r2SCAN run on BaMn2P2 [I4/mmm, #139] finished: average electron effective mass = 0.34 m0
r2SCAN+rVV10 run on Sc2OBr2 [C2/m, #12] finished: average electron effective mass = 2.80 m0
r2SCAN run on scandium oxyorthosilicate [I41/amd, #141] finished: average electron effective mass = 0.83 m0
r2SCAN run on Zn3Ta2O8 [C2/c, #15] finished: average electron effective mass = 0.85 m0
r2SCAN run on Ag2Hf3OF12 [R-3m, #166] finished: average electron effective mass = 0.77 m0
r2SCAN+U run on RbUV2O8 [P-3m1, #164] finished: average electron effective mass = 1.80 m0
r2SCAN+U+rVV10 run on K2LiMnCl5 [Cmc21, #36] finished: average electron effective mass = 40.00 m0
r2SCAN+U+rVV10 run on K3SrMn2Cl9 [P-3m1] finished: average electron effective mass = 1.10 m0